Computed values

## HgF2 in Fm-3m, (111) surface, ending in F over Hg, from the bulk band edges
DFT-HSE06 results
ionisation energy: 9.34 eV

## SrCrP2O7 in P21/c, (100) surface, ending in Sr over O
r²SCAN+U results
scalar surface stress ½ Tr f (positive if tensile): -0.6 N/m

## monoclinic Cu3In2GaSe6(20-1) surface in C2, terminated by Se over Cu3In3Se4, from the bulk band edges
DFT-r2SCAN results
ionisation energy: 5.02 eV

## orthorhombic Mg3MoN4(010) surface in Pmn2_1, terminated by Mg2N2 over MgMoN
DFT-r2SCAN results
filled surface-state level above Ev: 0.35 eV
scalar surface stress ½ Tr f (positive if tensile): -0.8 N/m